{"formula": "magnesium metasilicate(100) surface", "sg": "C2/m", "case": "18.5 Å thin film", "xc": "PBE+D3(BJ)", "ionization potential [eV]": 7.70}
{"formula": "InBAs2(11-20) surface", "sg": "R3m", "case": "3.8 Å thin film", "xc": "DFT (LDA)", "ionization potential [eV]": 5.49}
{"formula": "ferroelectric orthorhombic hafnium oxide(100) surface", "case": "10.4 Å thin film", "xc": "SCAN", "ionization potential [eV]": 7.45}
{"formula": "Cd2MgSe3(100) surface", "sg": "I-4m2", "case": "8.6 Å thin film", "xc": "HSE06@PBE", "ionization potential [eV]": 6.47}
{"formula": "AlBN2", "case": "(11-20) film, approximately 7 Å thick, indexed in the ordered unit cell, with Sc on the outermost Al sites", "xc": "optB88-vdW", "ionization potential [eV]": 3.59}
{"formula": "β-NaFeO2-type magnesium silicon nitride(010) surface", "case": "12.9 Å thin film", "xc": "DFT-PBEsol", "ionization potential [eV]": 5.53}
{"formula": "ordered Hf0.5Ti0.5O2(010) surface", "sg": "P2_1/m", "case": "7.3 Å thin film", "xc": "HSEsol", "ionization potential [eV]": 8.53}
{"formula": "Hf6Se10TeS", "case": "sheet", "xc": "DFT-r2SCAN", "ionization potential [eV]": 5.80}
{"formula": "hexagonal zinc telluride(10-10) surface", "sg": "P6_3mc", "case": "11.1 Å thin film", "xc": "PBE+D3(BJ)", "ionization potential [eV]": 5.07, "experimental value": "ZnTe (F-43m): ionisation energy = 5.79 eV"}
{"formula": "Na2CuInP2(001) surface", "sg": "P-4m2", "case": "21.3 Å thin film", "xc": "DFT-PBE", "ionization potential [eV]": 2.22}
{"formula": "ReVS3Te", "sg": "Pmn2_1", "case": "sheet, 1-layer", "xc": "DFT (LDA)", "remark": "doubtful", "ionization potential [eV]": 4.82}
{"formula": "InGaMgO4(11-20) surface", "sg": "R3m", "case": "8.3 Å thin film", "xc": "DFT (LDA)", "ionization potential [eV]": 6.30}
{"formula": "rock-salt cesium chloride(110) surface", "sg": "Fm-3m", "case": "14.6 Å thin film", "xc": "DFT-PBEsol", "ionization potential [eV]": 5.53, "experimental value": "CsCl (Pm-3m): ionisation energy = 7.71 eV (photoelectric threshold)"}
{"formula": "vacancy-ordered double perovskite Cs2SnCl6", "sg": "Fm-3m", "case": "(111) surface, 18.6 Å film", "xc": "DFT-PBE", "ionization potential [eV]": 6.85}
{"formula": "AlGa5Se6", "case": "neutral Ga vacancy (V_Ga) (site 3 of 3) in a sheet, supercell size: 36 atoms", "xc": "DFT-PBE", "remark": "doubtful", "ionization potential [eV]": 5.78}
{"formula": "MgP2SnS6", "sg": "C2", "case": "sheet, 2 ML", "xc": "DFT (LDA)", "ionization potential [eV]": 5.80}
{"formula": "YScN2(110) surface", "sg": "P4/mmm", "case": "14.2 Å thin film", "xc": "DFT-r2SCAN", "ionization potential [eV]": 3.34}
{"formula": "BaPSe3", "sg": "P21/c", "case": "(010) surface, 8.1 Å film", "xc": "DFT-PBE", "ionization potential [eV]": 4.32}
{"formula": "Hg3SeTe2(100) surface", "sg": "I-4m2", "case": "9.0 Å thin film", "xc": "DFT-PBEsol", "ionization potential [eV]": 4.97}
{"formula": "GaTe", "case": "sheet", "xc": "AM05", "ionization potential [eV]": 5.11}
{"formula": "HfSnO4(100) surface", "sg": "Cmmm", "case": "16.9 Å thin film", "xc": "DFT-PBEsol", "ionization potential [eV]": 7.39}
{"formula": "ordered Ge0.5Si0.5O2(010) surface", "sg": "P2_1/c", "case": "4.4 Å thin film", "xc": "r2SCAN+D3(BJ)-ATM", "ionization potential [eV]": 9.08}
{"formula": "ZrSiC2(10-10) surface", "sg": "P6_3mc", "case": "8.5 Å thin film", "xc": "DFT-PBEsol", "ionization potential [eV]": 3.17}
{"formula": "Si2CN4(100) surface", "sg": "Aea2", "case": "8.3 Å thin film", "xc": "HSE06@PBE", "ionization potential [eV]": 7.39}
{"formula": "alpha-tungsten trioxide(100) surface", "sg": "P4/ncc", "case": "13.2 Å thin film", "xc": "DFT-PBEsol", "ionization potential [eV]": 8.62}
{"formula": "Ga2AlP3", "sg": "P3m1", "case": "(11-20) surface, 5.8 Å film", "xc": "DFT (LDA)", "ionization potential [eV]": 5.67}
{"formula": "In2GaSb3", "sg": "Imm2", "case": "(010) surface, 13.8 Å film", "xc": "DFT-PBE", "ionization potential [eV]": 4.43}
{"formula": "h-magnesium oxide(10-10) surface", "case": "15.1 Å thin film", "xc": "DFT (LDA)", "ionization potential [eV]": 5.56, "experimental value": "MgO (Fm-3m): ionisation energy = 6.7 eV (MIES)"}
{"formula": "In2Al2N3P(010) surface", "sg": "Cm", "case": "8.8 Å thin film", "xc": "RPBE+D3", "ionization potential [eV]": 5.14}
{"formula": "InAl2GaSe6", "sg": "Cm", "case": "sheet, 2 ML", "xc": "PBE+D3(BJ)", "remark": "doubtful", "ionization potential [eV]": 5.81}
{"formula": "NaLaOSe(11-20) surface", "sg": "R3m", "case": "16.0 Å thin film", "xc": "PBE+D3", "ionization potential [eV]": 3.59}
{"formula": "wurtzite gallium nitride(10-10) surface", "case": "8.3 Å thin film", "xc": "r2SCAN+rVV10", "ionization potential [eV]": 5.89, "experimental value": "GaN (P63mc): ionisation energy = 7.5 eV (p-type; sum of electron affinity and band gap)"}